{"compound": "loss of one H atom from adsorbed CH2C(CH2)NH2 to the surface, forming CH2C(CH2)NH* and H*, on Si-terminated NiSi2(111)", "method": "harmonic transition-state theory on rev-vdW-DF2", "remark": "this method missed its lab check on barriers", "decadic logarithm of the forward rate coefficient in s⁻¹ at 200 °C": 6.2, "decadic logarithm of the forward rate coefficient in s⁻¹ at 300 °C": 7.4, "decadic logarithm of the forward rate coefficient in s⁻¹ at 400 °C": 8.2, "common logarithm of the rate constant of the back reaction in s⁻¹ per site, at 300 °C and unit coverages": 4.3}
{"compound": "the reaction Ni(CH2CHCH2)(Cp)* → Ni(CH2CHCH2)* + (Cp)* on Ni/Si-terminated NiSi(010) (axes b < a < c)", "method": "harmonic transition-state theory on rev-vdW-DF2", "remark": "this method missed its lab check on barriers; the path may rise further; only an estimate, as no saddle converged", "decadic logarithm of the forward rate coefficient in s⁻¹ at 200 °C": 11.5, "decadic logarithm of the forward rate coefficient in s⁻¹ at 300 °C": 11.6, "decadic logarithm of the forward rate coefficient in s⁻¹ at 400 °C": 11.8, "common logarithm of the rate constant of the back reaction in s⁻¹ per site, at 300 °C and unit coverages": -6.8, "log10 of the reactive sticking coefficient at 300 °C": 0.0}
{"compound": "cyclo[C(CH2CH3)CH2CH2CH2CH]* → cyclo[C(CH2CH3)CH2CH2CHCH]* + H* on Co(0001)", "method": "harmonic transition-state theory on RPBE//rev-vdW-DF2", "remark": "the reactant is unbound in this method, so this means little", "decadic logarithm of the forward rate coefficient in s⁻¹ at 200 °C": 9.9, "decadic logarithm of the forward rate coefficient in s⁻¹ at 300 °C": 10.5, "decadic logarithm of the forward rate coefficient in s⁻¹ at 400 °C": 10.9}
{"compound": "Mo(NH3)Br* → Mo(NH2)Br* + H* on the Mo/N-terminated β-Mo2N(001) surface", "method": "harmonic transition-state theory on RPBE//rev-vdW-DF2", "decadic logarithm of the forward rate coefficient in s⁻¹ at 200 °C": 3.5, "decadic logarithm of the forward rate coefficient in s⁻¹ at 300 °C": 4.9, "decadic logarithm of the forward rate coefficient in s⁻¹ at 400 °C": 5.9}